Calculated properties

According to DFT (PBEsol), TiCa2GeN4 (#82) (-1% biaxial strain in the (001) plane) has a hole mass (harmonic mean over directions) of 2.200 m_e, an energy relative to the unstrained cell of 1.002 meV/atom and a mean in-plane stress, positive in tension of -1.123 GPa. At the DFT-LDA level, MgGeO2 (P4mm) (remark: doubtful) shows a hole mass (harmonic mean over directions) of 1.386 m_e. According to PBE+D3, CaMg4O5 (#71) has a mean electron mass of 0.35 m_e. At the DFT (PBEsol) level, Co3Ti3Ge2Si (#174) shows an energy of formation of -0.73 eV/atom. At the DFT (PBEsol) level, InSc5N6 (#123) shows a shear modulus (Hill average) of 147.0 GPa, a Young's modulus (Hill average) of 356.2 GPa, an elastic constant C11 of 418.1 GPa, an elastic constant C12 of 91.99 GPa, an elastic constant C13 of 115.0 GPa and an elastic constant C33 of 374.3 GPa. At the DFT (PBE) level, CoPdO2 delafossite (+1.2% uniaxial strain along [11-20]) shows a lattice constant a of 2.861 Å, a lattice constant c of 17.81 Å, a density of 7.724 g/cm³, a mean distance to the nearest neighbour of 1.934 Å, a shortest distance from Pd to its first shell of neighbours of 2.011 Å and a longest distance from Pd to its first shell of neighbours of 2.011 Å. Experimentally, unstrained CoPdO2 (delafossite, R-3m) has a = 2.83, c = 17.743 Å. According to CHGNet 0.3.0 (machine-learned potential), TcN (#194) (+1.2% biaxial strain in the (0001) plane) has an energy relative to the unstrained cell of 2.728 meV/atom and a mean in-plane stress, positive in tension of 3.669 GPa. According to vdW-DF-cx, Si4CGe3 (#38) (+3% uniaxial strain along [100]) has a density of states within about 0.2 eV of the Fermi level of 0.135 states/eV per atom. According to DFT (PBE), PtSn2Te6 (#164) (remark: doubtful: it includes the strain energy of another functional's geometry) has an energy of formation of -0.16 eV/atom. According to PBE+U, Eu6O4Cl3Br (#31) has a volume of 26.2 Å³/atom. According to MACE-MPA-0+D3(BJ) (machine-learned potential), SnGe3O7 (#5) has a lowest optical phonon at the zone centre (negative if imaginary) of 31.52 cm⁻¹. At the GFN1-xTB (tight binding) level, rock-salt AlAs (Fm-3m) shows a shear modulus (Hill average) of 34.93 GPa, a Young's modulus (Hill average) of 92.84 GPa, an elastic constant C11 of 201.6 GPa, an elastic constant C12 of 34.82 GPa, an elastic constant C44 of 17.73 GPa and a Poisson's ratio (Hill average) of 0.329. As measured, AlAs (F-43m) has a shear modulus of 42.4 GPa and a Young's modulus of 116 GPa. As measured, AlAs (zincblende, F-43m) has a Poisson's ratio of 0.26.